Calculated properties

NiSi2 (Fm-3m), W on Si's site, rich limits set by the pure elements or spontaneous vacancies, ignoring other compounds; r2SCAN meta-GGA (remark: not checked against measurements); W impurity formation energy in the Ni-rich limit, referenced to bulk W: 1.54 eV; W impurity formation energy in the Si-rich limit, referenced to bulk W: 1.70 eV
amorphous-phase As2Se3, one NO molecule, static geometry at the minimum-energy site of one simulation cell, centre 3.03 Å from the closest atom of the guest-free glass, closest contact N···As = 2.83 Å; r2SCAN+rVV10 (remark: a learned potential made the glass; the search can miss sites where the gas takes an electron or reacts); Bader charge q_mol of the molecule: -0.11 e; guest-to-free-molecule spin moment ratio: 0.91; molecular bond distance d_mol: 1.170 Å; maximum displacement magnitude among the glass matrix atoms: 0.29 Å; deformation energy of the glass: 0.04 eV
amorphous In-Ga oxide (In:Ga = 1:1), O atom (bonded to 1 In and 2 Ga; 3.99 Å from the defect) at an O vacancy with one H 3.7 Å away (charge -1; as H on metal; the missing O was bonded to 1 In and 2 Ga; the metals nearest to the vacant site are In at 1.5 Å, In at 2.0 Å, In at 2.4 Å, In at 3.3 Å and Ga at 3.3 Å); r2SCAN meta-GGA (remark: such values missed their lab check; a learned potential made the glass; it may ionize in a larger cell; metals trap two of the electrons, and in HSE06 such forms are almost never as stable as charge +1); ¹⁷O quadrupolar coupling constant C_Q: 3.49 MHz; asymmetry parameter of the nuclear quadrupole interaction: 0.25
missing O atom with Se added, near the boundary of amorphous Al2O3 on amorphous InGaZnO4, 0.2 Å into the a-InGaZnO4 from interface 1; HSE06 hybrid DFT (remark: one site in one model; includes a wider rearrangement of the stack; not checked against measurements); detachment energy of selenium as a free atom, with the charge state staying at +1: 1.83 eV
pristine β-Si3N4(0001), surface N atom (bonded to 2 Si, and to C of the adsorbate; 0.2 Å below the adsorbate-free surface's top heavy atom) beside reacted dicobalt hexacarbonyl tert-butylacetylene (split into C12H9Co2O6 (on N and Si) and H (on N)), adsorbate coverage of 0.67 per nm²; r2SCAN on r2SCAN+rVV10 geometries (remark: the surface is metastable, as it has a lower form; other products may be lower); ground-state partial charge on N from Bader analysis: -1.90 e; Bader atomic charge q(N) in the core-hole final state, hole charge counted: -1.53 e
gaseous Sn(C7H5O2)2(Me)2 (C7H5O2 has SMILES O=c1cccccc1[O-]), from the crystal with space group P21/c, 4 formula units per primitive cell; rev-vdW-DF2; dipole moment magnitude: 3.71 D; lowest normal-mode frequency (harmonic): 16 cm-1; average Sn–O bond length: 2.213 Å; average Sn–C bond length: 2.163 Å
α-Al2O3 (R-3c), Ge on Al's site next to Y on Al's site, in its lowest form at each charge; DD-r2SCAN (remark: not checked against measurements); lowest of the three principal elastic dipole components, charge +1, Fermi level pinned to the VBM (positive = lattice dilation): 19.8 eV; elastic dipole tensor, middle principal component, q = +1, EF at VBM, positive if the defect expands the lattice: 25.5 eV; largest elastic dipole eigenvalue at charge +1, Fermi energy at the valence-band maximum (positive if the lattice expands): 25.5 eV
amorphous oxide with a metal composition of In:Ga:Zn = 2:3:1, O atom (bonded to 3 Ga; 3.96 Å from the defect) at interstitial H (charge +1; as a hydroxyl; nearest metals Ga at 2.3 Å, Zn at 2.5 Å, In at 2.6 Å, Ga at 3.0 Å and In at 3.2 Å); r2SCAN meta-GGA (remark: not checked against measurements; a learned potential made the glass; without the cell's charged background, about 0.2 eV higher per unit of positive charge; with the core hole its sign may differ); initial-state O 1s core-level binding energy shift relative to the O average in the defect-free film: 0.91 eV; initial-state O 1s core-level shift (CLS) from the same atom's binding energy in the pristine structure: 0.46 eV
amorphous oxide with a metal composition of In:Ga:Zn = 1:4:1, Ga atom (bonded to 5 O at 1.86 to 2.09 Å), defect-free, melt-quenched sample 8; r2SCAN with semicore states (remark: such values missed their lab check; a learned potential made the glass); nuclear quadrupole coupling constant C_Q of ⁷¹Ga: 16.1 MHz
baddeleyite-type HfO2, substitutional Si impurity at the Hf site next to a substitutional Si impurity at the Hf site, charge -1, spin 1/2, about C1 symmetry, nucleus: Si with 3 O at 1.67 to 1.70 Å, part of the defect and with the most spin; r2SCAN on HSE06 geometries (remark: this charge is never the stable one); atomic spin population (Voronoi partitioning): 0.610 electrons
otherwise clean Si0.5Ge0.5(001)-(2×1) strained to the Si lattice constant (−2.0%), reaction Si2H5* → SiH(SiH3)* + H* (decomposition of an adsorbed fragment; the group's H moves to a surface Si atom that is three or more bonds from its site, and its Si atom bonds to a surface Si atom that is bonded to its site) at the two atoms of one dimer (Si-Si2H5 and Si-H), cell cross-section 2.36 nm² parallel to the surface; r2SCAN+rVV10 (remark: this method missed its lab check on barriers; a lower path may exist; a spin crossing wasn't calculated; a state with two lone dangling bonds may have a lower, spin-polarized form; a structure isn't fully relaxed; one random arrangement of the alloy); ΔE‡_rev: 0.84 eV
V_O near the m-ZrO2(001)/a-SiO2 interface, a-SiO2 side, 0.6 Å from interface 2, local coordination 1 Si + 1 Zr; HSE06 hybrid DFT (remark: one site in one model); net spin magnetic moment in charge state -1: 1 μ_B; shortest Si–Zr separation across the vacancy, charge state -1: 2.94 Å; largest Hirshfeld atomic magnetic moment, on Zr, in charge state -1: 0.45 μ_B
ZB InP, antisite P on the In sublattice next to an In-site vacancy, charge -1, atom: P with 3 In at 2.52 to 2.53 Å, 2.2 Å from the defect; PBEsol ΔSCF on r2SCAN geometries (remark: such values missed their lab check, which had only other elements; one k-point can split like atoms by about 0.3 eV); EB(P 2p) − EB(P 2p, perfect crystal): -0.81 eV
TiSi (Pnma), random distribution of Ti on the Si sublattice, 3.1 per 100 lattice sites, i.e. 6% of the Si sublattice, ferromagnetic initialization; DFT (PBEsol) (remark: relaxed without spin); typical Si–Si nearest-neighbor distance: 2.39 Å; typical separation of Si from its nearest Ti neighbour: 2.54 Å; typical Ti–Ti nearest-neighbor distance: 3.08 Å
CuAu-I ordered InGaAs2, substitutional Os impurity at the Ga site, In and Ga in alternate (001) planes (the real alloy is mostly random), charge +1, atom: As with 1 Os at 2.37 Å, 1 Ga at 2.54 Å and 2 In at 2.67 Å, 2.4 Å from the defect; PBEsol ΔSCF on r2SCAN geometries (remark: such values missed their lab check; one k-point can split like atoms by about 0.3 eV); EB(As 3d) − EB(As 3d, perfect crystal): 0.28 eV
reactant complex of the gas-phase protolysis Ta((CH3)3CN)(N(CH3)2)3 + HCOOH → Ta((CH3)3CN)(N(CH3)2)2(HCOO) + HN(CH3)2, total electron spin 0; PBE0-D3(BJ)//ωB97X-D3(BJ) (remark: not checked against measurements); enthalpy relative to the separated reactants at 298 K: -47.7 kJ/mol